Calculated properties

r2SCAN+rVV10 predicts that adsorbed SiH2I2 on the clean (001) surface of C54-TiSi2 (non-dissociative adsorption, θ = 0.64 nm⁻²) (remark: the thin slab distorts; the surface is metastable, as it has a lower form; at best metastable, as a reacted form is lower in r2SCAN+rVV10) has a shortest bond from adsorbate I to surface Ti of 2.91 angstrom, a maximum adsorption-induced I–Si bond length change of 0.065 angstrom and a maximum adsorption-induced Si–H bond length change of 0.007 angstrom.

rev-vdW-DF2 predicts that CH3I on the Si/Ti-terminated (0001) surface of Ti5Si3 (remark: the program warned about an electronic state; some starts fell apart, so it may be short-lived) has a shortest I–Ti bond length between adsorbate and surface of 2.83 angstrom, an intramolecular C–H bond length of the adsorbed species of 1.09 angstrom and an intramolecular C–I bond length of the adsorbed species of 2.30 angstrom.